r²SCAN+rVV10 gives Sn3W(PO4)6 (R3, no. 146) a net magnetic moment μ of 0.00 μ_B/atom.

HSE06 gives C4H6N10 (P21/c) a net magnetic moment μ of 0.00 μ_B/atom.

r²SCAN gives BaCuGe (P-6m2, no. 187) a net magnetic moment μ of 0.00 μ_B/atom.

r²SCAN predicts that GaTa3O9 (Pmma) has a net magnetic moment μ of 0.00 μ_B/atom.

HSE06 predicts that Sn7GeO16 (Immm, no. 71) has a net magnetic moment μ of 0.00 μ_B/atom.

r²SCAN gives cubic perovskite PbTiO3 a net magnetic moment μ of 0.00 μ_B/atom.

r²SCAN+U gives Cu2(PO4)F (C2/c, no. 15) a net magnetic moment μ of 0.00 μ_B/atom.

r²SCANh predicts that MgHgSe2 (Pmn21, no. 31) has a net magnetic moment μ of 0.00 μ_B/atom.

r²SCANh predicts that BaAg2SnS4 (I222, no. 23) has a net magnetic moment μ of 0.00 μ_B/atom.

r²SCAN predicts that warwickite MgGaO(BO3) has a net magnetic moment μ of 0.00 μ_B/atom.

r²SCAN+U gives Er2Cu9Ti12O36 (P-3, no. 147) (remark: 4f moments left out) a net magnetic moment μ of 0.00 μ_B/atom.

r²SCAN predicts that Ti2MoIr (Fm-3m) has a net magnetic moment μ of 0.00 μ_B/atom.